Simulation summary

orthorhombic CoCu intermetallic (space group Pmmn), on the lattice of PtCu; TPSS; density of states within about 0.2 eV of the Fermi level: 1.003 states/eV per atom; spin polarisation near the Fermi level: -68.36 %; largest spin moment on one atom: 1.788 μB